crystal, case, theory, remark, result
dimerized Si(100)-(2×1) with one terminal Si-Cl bond per dimer atom, "etch step (*Si)2(*SiCl)SiCl + CF3(g) → (*Si)2SiCl(CF3) + *SiCl• (CF3• breaking the Si-Si dimer bond), 1.18 nm² slab model", RPBE//r²SCAN+rVV10, not checked against measurements, E_ads of the reactant (negative if bound) 0.09 eV; reaction energy from separated reactants to product 0.85 eV
α-cristobalite SiO2(101) with 4.9 single silanols per nm², "reaction O-H* + Ti(NEtMe)4 → O-Ti(NEtMe)3* + HNEtMe (first ligand exchange), 1.63 nm² cell", RPBE//r²SCAN+rVV10, not checked against measurements, "E_ads before reaction (negative = bound) 0.50 eV; overall reaction energy ΔE (isolated reactants → isolated products) -0.59 eV; ΔE from infinitely separated reactants to infinitely separated products for the best of the sites tested -0.66 eV; net energy change for adsorption plus surface reaction, starting from separated reactants and excluding product desorption 0.50 eV; gaseous product desorption energy -1.09 eV"